{"compound": "HgLiAsO4(0 1 0) slab", "space_group": "Pnma", "method": "DFT (r2SCAN)", "surface energy γ [J/m2]": 0.53}
{"compound": "Ga8Ag8TeSe7S8(0 1 0) slab", "space_group": "P1", "method": "DFT (r2SCAN)", "surface energy γ [J/m2]": 0.37}
{"compound": "WScSi(21-31) slab", "space_group": "P-62m", "method": "DFT (r2SCAN)", "surface energy γ [J/m2]": 2.18}
{"compound": "FeSi4P4(1 -1 0) slab", "space_group": "P1", "system": "non-spin-polarized", "method": "DFT (r2SCAN)", "remark": "may be polar", "surface energy γ [J/m2]": 1.35}
{"compound": "CuTaO3", "space_group": "C2/m", "system": "(111) surface", "method": "DFT (r2SCAN)", "remark": "perhaps lowered by a distortion", "surface energy γ [J/m2]": 0.75}
{"compound": "RuNiLaSrO6(1 1 1) slab", "space_group": "Cm", "method": "DFT (r2SCAN)", "surface energy γ [J/m2]": 1.35}
{"compound": "ordered Sb2Te2.5Se0.5(1 0 0) slab", "space_group": "Cm", "method": "r2SCAN+rVV10", "surface energy γ [J/m2]": 0.17}
{"compound": "YFeSi2", "space_group": "P21/m", "system": "(010) surface", "method": "DFT (r2SCAN)", "surface energy γ [J/m2]": 1.43}
{"compound": "Cd7Be8SrSi16As32(1 2 1) slab", "space_group": "I-4", "method": "DFT (r2SCAN)", "remark": "may be polar", "surface energy γ [J/m2]": 0.75}
{"compound": "Hf3SnC2", "space_group": "P63/mmc", "system": "(10-11) surface", "method": "DFT (r2SCAN)", "surface energy γ [J/m2]": 2.07}
{"compound": "Al3Pd2U(11-20) slab", "space_group": "P6/mmm", "method": "DFT (r2SCAN)", "surface energy γ [J/m2]": 1.65}
{"compound": "BiHg8(1 0 0) slab", "space_group": "I4/mmm", "method": "DFT (r2SCAN)", "surface energy γ [J/m2]": 0.11}